We ran PBEsol on BaSrMgPd (space group R3m) and found that its elastic constant C33 is 22.51 GPa, its elastic constant C44 is 6.19 GPa, its Poisson's ratio (Hill average) is 0.368, its longitudinal speed of sound in a polycrystal is 2.582 km/s, its transverse speed of sound in a polycrystal is 1.179 km/s and its elastic Debye temperature is 119.1 K.
When AgO (space group P42/mmc, no. 131) is calculated with HSE06, the elastic constant C33 is 219.5 GPa, the elastic constant C44 is 5.88 GPa and the Poisson's ratio (Hill average) is 0.467.
We ran PBEsol on Ti4ZnN3 (space group P63/mmc) and found that its elastic constant C33 is 321.5 GPa, its elastic constant C44 is 116.0 GPa and its Poisson's ratio (Hill average) is 0.239.
We ran PBEsol on AuCuIn4 (space group P4/mmm, no. 123) and found that its elastic constant C33 is 101.0 GPa, its elastic constant C44 is 33.90 GPa, its Poisson's ratio (Hill average) is 0.325, its longitudinal speed of sound in a polycrystal is 3.426 km/s, its transverse speed of sound in a polycrystal is 1.745 km/s and its elastic Debye temperature is 208.1 K.
We ran r2SCAN on P2Ti2W (space group P4/mbm, no. 127) and found that its elastic constant C33 is 290.7 GPa, its elastic constant C44 is 123.3 GPa, its Poisson's ratio (Hill average) is 0.255, its longitudinal speed of sound in a polycrystal is 6.437 km/s, its transverse speed of sound in a polycrystal is 3.690 km/s and its elastic Debye temperature is 505.4 K.
We ran PBEsol on GeO8SiTaY (space group I-4m2, no. 119) and found that its elastic constant C33 is 486.8 GPa, its elastic constant C44 is 75.83 GPa, its highest zone-centre vibration of the computed cell is 906.7 cm⁻¹, its energy of mixing from YSi2TaO8 and YGe2TaO8 in the I-4m2 structure is 10.25 meV/atom, its Poisson's ratio (Hill average) is 0.313 and its longitudinal speed of sound in a polycrystal is 7.290 km/s.
When CoRhSi2Sr2 (space group P-4m2, no. 115) is calculated with PBEsol, the elastic constant C33 is 30.30 GPa, the elastic constant C44 is 22.82 GPa and the Poisson's ratio (Hill average) is 0.189.
When La5P4S (space group I4/mmm, no. 139) is calculated with PBEsol, the elastic constant C33 is 189.7 GPa, the elastic constant C44 is 31.60 GPa, the Poisson's ratio (Hill average) is 0.258, the longitudinal speed of sound in a polycrystal is 5.164 km/s, the transverse speed of sound in a polycrystal is 2.950 km/s and the elastic Debye temperature is 328.3 K.
We ran HSE06 on Ti2NiSi2 (space group P4/mbm) and found that its elastic constant C33 is 261.8 GPa, its elastic constant C44 is 139.5 GPa, its Poisson's ratio (Hill average) is 0.235, its longitudinal speed of sound in a polycrystal is 7.992 km/s, its transverse speed of sound in a polycrystal is 4.701 km/s and its elastic Debye temperature is 649.6 K.
We ran vdW-DF2 on PtSe6Sn2 (space group P-31m, no. 162) and found that its elastic constant C33 is 20.73 GPa, its elastic constant C44 is 4.63 GPa and its Poisson's ratio (Hill average) is 0.276.
We ran PBEsol on Y2CuAl3 (space group P63/mmc) and found that its elastic constant C33 is 164.3 GPa, its elastic constant C44 is 52.38 GPa, its Poisson's ratio (Hill average) is 0.222, its longitudinal speed of sound in a polycrystal is 5.896 km/s, its transverse speed of sound in a polycrystal is 3.525 km/s and its elastic Debye temperature is 436.7 K.
We ran PBEsol on NiO4Ta (space group I41md, no. 109) and found that its elastic constant C33 is 393.3 GPa, its elastic constant C44 is 100.6 GPa, its largest spin moment on one atom is 0.790 μB, its Poisson's ratio (Hill average) is 0.309, its longitudinal speed of sound in a polycrystal is 6.345 km/s and its transverse speed of sound in a polycrystal is 3.335 km/s.